Computed values

r2SCAN run on Pd2AgSb, slab cut parallel to the (110) plane, about 9 Å thick (on the ordered crystal's own axes), with Au for the outermost Ag finished: work function = 4.89 eV
r²SCAN+rVV10 run on W3MoSe2Te6 in P-6m2, neutral selenium-on-tellurium antisite (site 1 of 3), 36-atom cell finished: mean outward shift of the defect site's first shell of neighbours = -0.072 Å, largest shift of a host atom = 0.073 Å
r2SCAN run on Hf2Nb2CN2 in Imm2, Ta substituting for Nb (5-fold site), 25% Ta finished: density of states within about 0.4 eV of the Fermi level = 0.383 states/eV per atom
HSE06 run on In5P3Sb2 in C2, (100) surface, 4.8 Å film finished: calculated band gap = 0.00 eV
LDA run on In3Ga2P4As in Cm, Hg substituting for Ga (site 2 of 2), 1 in 6 (remark: doubtful: it includes the strain energy of another functional's geometry) finished: substitution energy = 1.43 eV
PBEsol run on In5PAs4 (100) in I4/mmm, 7.9 Å film finished: surface energy = 0.59 J/m2
HSE06 run on SrSnTeO6 in P312 finished: volume = 14.6 Å³/atom
HSE06 run on Sc3ZrO6 in P21/m (remark: doubtful: the k-points may have missed a band edge, or a crossing of bands) finished: density of states within about 0.4 eV of the Fermi level = 0.045 states/eV per atom
OFR2 run on CoFe in P-6m2 finished: density of states within about 0.4 eV of the Fermi level = 1.187 states/eV per atom, spin polarisation near the Fermi level = -66.92 %, largest spin moment on one atom = 2.581 μB [observed: Fe0.5Co0.5 (alloy): ordered moment = 2.9 μB (for Fe, neutron diffraction)]
TASK run on Rb2ZrBr6 in I4/m, barium-for-rubidium substitution, 1 in 8 finished: net spin moment of the cell = 1 μB, largest spin moment on one atom = 0.196 μB
HSE06 run on MgNiAu6 in P4/mmm, Ag substituting for Ni, 1 in 4 finished: substitution energy = -0.74 eV
HISS+SOC run on HfZrBi (010) in Pnma, 7.8 Å film (remark: doubtful: it includes the strain energy of another functional's geometry) finished: surface energy = 1.63 J/m2
r2SCAN run on NaBaAgSnSe4 in I-4 finished: lattice constant a = 7.461 Å, lattice constant c = 8.400 Å
HSE06 run on InGa2AlSb4 in I-42m, silicon-for-aluminum substitution, 1 in 5 (remark: doubtful: the k-mesh, or the interpolation on it, may be too coarse) finished: calculated widest gap near the Fermi level = 0.670 eV
PBEsol run on Pt4Cu (10-11) in R-3m, 4.7 Å film finished: calculated band gap = 0.00 eV
r2SCAN run on Rb2Ni3S4 (110) in Fmmm, 5.0 Å film finished: surface energy = 0.81 J/m2